Simulation summary

- Si2Zr (space group Cmcm), Ru_i center: optB86b-vdW on r2SCAN geometries (remark: not checked against measurements) E_sol(Ru) vs. bulk Ru -0.63 eV
- AlOs (space group Pm-3m), Cd_Al center, rich limits from the elemental reference phases or the onset of spontaneous vacancy formation, neglecting secondary compound phases: r2SCAN meta-GGA (remark: not checked against measurements) solution energy of Cd under Os-rich conditions, relative to bulk Cd 2.66 eV, solution energy of Cd under Al-rich conditions, relative to bulk Cd 3.54 eV